Computed values

Crystal; Space group; Case; Theory; Remark; Isotropic ²⁷Al HFCC [MHz]; ²⁷Al anisotropic hyperfine constant b (A∥ = a + 2b) [MHz]
wurtzite AlN; P6_3mc; yttrium incorporated on the aluminum sublattice neighboring a nitrogen-site vacancy, charge +2, spin 1/2, about Cs symmetry, nucleus: Al with 4 N at 1.82 to 2.22 Å, 3.82 Å from the atom with the most spin; DD-PBE0 on HSE06 geometries; the isotropic part lacks core polarization; -6.92; 1.59
α-Al2O3; -; silicon incorporated on the aluminum sublattice neighboring zirconium incorporated on the aluminum sublattice, charge +1, spin 1/2, about C1 symmetry, nucleus: Al with 6 O at 1.84 to 1.98 Å, 3.66 Å from the atom with the most spin; PBEsol on HSE06 geometries; "this charge is never the stable one; the isotropic part lacks core polarization"; 12.5; 0.77